First-principles data

Within r²SCAN+rVV10, MoCl5 adsorbed on a full inhibitor layer of 3-hexyne (bound by hexyne → C6H9* + ½ H2; 3.2 per nm²), less one molecule per cell, on bare c-TaN(100) (distorted) (1.54 nm² cell) (remark: its electronic state is in doubt; the ideal slab's distortion is peculiar to this cell) is found to have a d_min(Cl_molecule–Ta_surface) of 2.42 Å, a vertical distance of the precursor's Mo above the undisturbed layer's highest heavy atom of -2.8 Å and a net molecular charge in the adsorbed state (Bader partitioning) of -1.61 e.